crystal	case	method	result
AlN(10-10) fully covered by NH2 on the top Al sites and H on the top N sites, one per site	reaction N-AlMe2* + N2H4 → N-AlMe(NHNH2)* + CH4 (co-reactant's ligand exchange; following N-H* + AlMe3 → N-AlMe2* + CH4; the grafted Al is bonded to one N and one NH2 of the surface), 0.93 nm² cell	r²SCAN+rVV10	new Al-N bond length in the product 1.80 Å; new H-N bond length in the product 1.02 Å
α-cristobalite SiO2(101) with 4.9 single silanols per nm²	reaction O-AlMe(OiPr)* + NH3 → O-Al(NH2)(OiPr)* + CH4 (co-reactant's ligand exchange; following O-H* + AlMe2(OiPr) → O-AlMe(OiPr)* + CH4; the grafted Al is bonded to one O and one OH of the surface), 1.63 nm² cell	r²SCAN+rVV10	new Al-N bond length in the product 1.83 Å
NH2/H-terminated Si(100)-(2×1) (one of each per dimer, all NH2 on the same side of the dimer row)	reaction N-H* + AlMe2(OiPr) → N-AlMe(OiPr)* + CH4 (first ligand exchange), 1.18 nm² cell	r²SCAN+rVV10	newly formed Al–N bond distance in the final state 1.78 Å
β-Si3N4(0001) with 6.0 NH2 and 6.0 NH per nm²	reaction N-H* + AlMe2(OiPr) → N-AlMe2* + iPrOH (first ligand exchange), 1.50 nm² cell	r²SCAN+rVV10	newly formed Al–N bond distance in the final state 1.78 Å